{"formula": "CuY4Te2Se", "sg": "P2/m, No. 10", "xc": "r²SCAN+rVV10", "perceptual lightness L*": 57, "a* coordinate in CIELAB color space": 7, "b* coordinate in CIELAB colour space": -3, "C* (CIELAB color)": 7}
{"formula": "AlCr5", "sg": "Cmmm, No. 65", "xc": "r²SCAN", "magnetic moment per atom [μ_B/atom]": 0.00}
{"formula": "ZnFeZr", "sg": "Imma, No. 74", "xc": "r²SCAN", "small-sphere absorption in water over the 400–700 nm range [μm²/μm³]": 16, "small-sphere absorption in water over the 700–1350 nm range [μm²/μm³]": 5.1}
{"formula": "ZnCaGe2O6", "sg": "C2/c, No. 15", "xc": "r²SCAN", "energy above hull (E_hull) [meV/atom]": 35, "cohesive energy [eV/atom]": 4.96, "ρ [g/cm³]": 4.32}
{"formula": "VAl2KO6", "sg": "C2/c, No. 15", "xc": "r²SCAN", "shortest V–O distance [Å]": 1.70, "shortest Al–O distance [Å]": 1.79, "shortest K–O distance [Å]": 2.69}
{"formula": "SnFeSc2C", "sg": "P4/mmm, No. 123", "xc": "r²SCAN", "V_zz at the Sn nucleus [×10²¹ V/m²]": -7.53, "quadrupole asymmetry parameter for tin": 0.05, "V_zz at the C nucleus [×10²¹ V/m²]": -0.48, "quadrupole asymmetry parameter for carbon": 0.27}
{"formula": "AgCuHf4", "sg": "P4/mmm, No. 123", "xc": "r²SCAN", "DOS at the Fermi level (SOC included) [per eV per atom]": 0.47}
{"formula": "ThPd3Cs2S6", "sg": "Fmmm, No. 69", "xc": "r²SCAN+rVV10", "mean Bader charge on cesium atoms [e]": 0.83, "mean Bader charge on palladium atoms [e]": 0.27, "mean Bader charge on thorium atoms [e]": 2.30, "mean Bader charge on sulfur atoms [e]": -0.80}
{"formula": "Co3Mn", "sg": "P4/mmm, No. 123", "xc": "r²SCAN", "energy width ΔE of the hyperbolic window [eV]": 0.00, "⟨ε_2^inter⟩ (800–2500 nm)": 29}
{"formula": "CoNi2Sn4", "sg": "C2/m", "xc": "r²SCAN", "λ_dip (reflectance) [nm]": 480, "R at the reflectance dip [%]": 47}
{"formula": "PdHgF4", "sg": "P21/c, No. 14", "xc": "r²SCAN shifted to the HSE06 gap", "long-wavelength limit of the optical refractive index n_∞": 1.85, "ion-clamped dielectric constant": 3.42, "refractive index n (λ = 589 nm)": 1.92, "long-wavelength birefringence": 0.074, "Δn at 589 nm": 0.097, "optical absorption edge at 1 μm⁻¹ (direct transitions only) [eV]": 3.09}
{"formula": "RhSc3Y", "sg": "Pmmn, No. 59", "xc": "r²SCAN", "yttrium 4d occupation number per atom": 2.3, "Y 4d-band center vs. E_F (occupied states) [eV]": -1.23, "scandium 3d occupation number per atom": 1.8, "Sc 3d-band center vs. E_F (occupied states) [eV]": -1.30, "rhodium 4d occupation number per atom": 8.4, "Rh 4d-band center vs. E_F (occupied states) [eV]": -2.86}